| Formula | System | Theory | Remark | log10(k∞,max/s⁻¹) at 200 °C | log10(k∞,max/s⁻¹) at 300 °C | log10(k∞,max/s⁻¹) at 400 °C |
|---|---|---|---|---|---|---|
| gas-phase reaction Cd(NMe2)2 → Cd(NMe2) + NMe2 | - | a collision-limit estimate on PBE0-D3(BJ) | not checked against measurements | -1.2 | 2.5 | 5.1 |
| gas-phase reaction AsMe2(NHtBu) → AsMe2 + NHtBu | - | a collision-limit estimate on ωB97M(2)//PBE0-D3(BJ) | not checked against measurements | -10.5 | -5.2 | -1.5 |
| the gas-phase reaction Zr(OMe)3(OSiMe3) → Zr(OMe)3 + OSiMe3 | - | a collision-limit estimate on ωB97M(2)//PBE0-D3(BJ) | not checked against measurements | -40.5 | -29.8 | -22.3 |
| gas-phase reaction BH2F → BHF + H | - | a collision-limit estimate on ωB97M-V//PBE0-D3(BJ) | not checked against measurements | -31.8 | -23.2 | -17.2 |
| gas-phase reaction LaF3 → LaF2 + F | - | a collision-limit estimate on r2SCAN-D4//PBE0-D3(BJ) | not checked against measurements | -54.7 | -42.2 | -33.4 |
| gas-phase reaction Hf(OMe)4(NMe3) → Hf(OMe)4 + NMe3 | - | a collision-limit estimate on ωB97M-V//PBE0-D3(BJ) | not checked against measurements | 9.9 | 11.3 | 12.3 |
| gas-phase reaction RhCl(CO)2 → RhCl(CO) + CO | - | a collision-limit estimate on CCSD(T)//PBE0-D3(BJ) | not checked against measurements; spin-orbit coupling is treated only roughly | -4.2 | -0.5 | 2.1 |
| the gas-phase reaction SiF3(NCO) → SiF3 + NCO | - | a collision-limit estimate on ωB97M(2)//PBE0-D3(BJ) | not checked against measurements | -40.8 | -30.5 | -23.2 |
| the gas-phase reaction AsCl2(OMe) → AsCl2 + OMe | - | a collision-limit estimate on r2SCAN-D4//PBE0-D3(BJ) | not checked against measurements | -13.0 | -7.5 | -3.6 |
| the gas-phase reaction Zr(vinyl)(OMe)3 → Zr(OMe)3 + vinyl | - | a collision-limit estimate on r2SCAN-D4//PBE0-D3(BJ) | not checked against measurements | -14.6 | -8.6 | -4.5 |
| gas-phase reaction SCl → S + Cl | - | a collision-limit estimate on PBE0-D3(BJ) | not checked against measurements | -17.5 | -11.8 | -7.8 |
| the gas-phase reaction ZnMeI → ZnI + Me | - | a collision-limit estimate on PBE0-D3(BJ) | not checked against measurements | -14.0 | -8.4 | -4.5 |
| gas-phase reaction PdMe2(tmeda) → PdMe(tmeda) + Me | tmeda: tetramethylethylenediamine | a collision-limit estimate on ωB97M(2)//PBE0-D3(BJ) | not checked against measurements | -10.4 | -5.2 | -1.6 |
| the gas-phase reaction TiEtCl3 → TiEtCl2 + Cl | - | a collision-limit estimate on ωB97M-V//PBE0-D3(BJ) | not checked against measurements | -26.6 | -19.0 | -13.7 |
| gas-phase reaction GaH3(SMe2) → GaH3 + Me2S | - | a collision-limit estimate on ωB97M-V//PBE0-D3(BJ) | not checked against measurements | 8.9 | 10.2 | 11.1 |
| gas-phase reaction LaCp2(NEt2) → LaCp2 + NEt2 | - | a collision-limit estimate on PBE0-D3(BJ) | not checked against measurements | -16.7 | -10.4 | -6.0 |
| the gas-phase reaction [GaCl2(OAc)]2 → 2 GaCl2(OAc) | - | a collision-limit estimate on CCSD(T)//PBE0-D3(BJ) | not checked against measurements | 9.2 | 11.2 | 12.7 |
| the gas-phase reaction SiMe3(NHiPr) → SiMe3 + NHiPr | - | a collision-limit estimate on ωB97M(2)//PBE0-D3(BJ) | not checked against measurements | -28.4 | -20.0 | -14.1 |
| gas-phase reaction SnCl3I → SnCl3 + I | - | a collision-limit estimate on ωB97M(2)//PBE0-D3(BJ) | not checked against measurements | -9.9 | -5.2 | -2.0 |
| gas-phase reaction IrCl(PF3)2 → Ir(PF3)2 + Cl | - | a collision-limit estimate on ωB97M(2)//PBE0-D3(BJ) | not checked against measurements | -30.8 | -22.3 | -16.3 |
| gas-phase reaction TaCl5 → TaCl4 + Cl | - | a collision-limit estimate on CCSD(T)//PBE0-D3(BJ) | not checked against measurements | -20.7 | -14.1 | -9.4 |
| gas-phase reaction Mo(C2H4)(CO)5 → Mo(CO)5 + C2H4 | - | a collision-limit estimate on ωB97M-V//PBE0-D3(BJ) | not checked against measurements | 5.1 | 7.4 | 8.9 |
| gas-phase reaction [AgH]2 → 2 AgH | - | a collision-limit estimate on ωB97M-V//PBE0-D3(BJ) | not checked against measurements | 3.5 | 5.5 | 6.9 |
| the gas-phase reaction ZrHCl3 → ZrHCl2 + Cl | - | a collision-limit estimate on ωB97M-V//PBE0-D3(BJ) | not checked against measurements | -37.2 | -27.7 | -21.0 |
| gas-phase reaction YCl3(NCMe) → YCl3 + MeCN | NCMe: acetonitrile | a collision-limit estimate on CCSD(T)//PBE0-D3(BJ) | not checked against measurements | 2.2 | 4.7 | 6.5 |
| gas-phase reaction Co(thd)3 → Co(thd)2 + thd | thd: 2,2,6,6-tetramethyl-3,5-heptanedionato | a collision-limit estimate on ωB97M(2)//PBE0-D3(BJ) | not checked against measurements; the functionals disagree widely | -9.1 | -3.4 | 0.6 |
| gas-phase reaction Ge(NHtBu)4 → Ge(NHtBu)3 + NHtBu | - | a collision-limit estimate on PBE0-D3(BJ) | not checked against measurements | -12.3 | -6.5 | -2.5 |
| the gas-phase reaction Cu(guan)2 → Cu(guan) + guan | guan: N,N'-diisopropyl-2-dimethylamidoguanidinato | a collision-limit estimate on ωB97M(2)//PBE0-D3(BJ) | not checked against measurements | -8.8 | -3.5 | 0.1 |
| gas-phase reaction LaMeCl2 → LaCl2 + Me | - | a collision-limit estimate on ωB97M-V//PBE0-D3(BJ) | not checked against measurements | -14.5 | -9.0 | -5.2 |
| gas-phase reaction TiF4(py) → TiF4 + pyridine | py: pyridine | a collision-limit estimate on r2SCAN-D4//PBE0-D3(BJ) | not checked against measurements | 8.4 | 10.0 | 11.2 |
| the gas-phase reaction SiH3(NSi2H6) → SiH2(NSi2H6) + H | NSi2H6: disilylamido | a collision-limit estimate on CCSD(T)//PBE0-D3(BJ) | not checked against measurements | -24.7 | -17.3 | -12.1 |
| gas-phase reaction TeCl(OtBu) → TeCl + OtBu | - | a collision-limit estimate on PBE0-D3(BJ) | not checked against measurements; spin-orbit coupling is treated only roughly | -5.4 | -1.2 | 1.7 |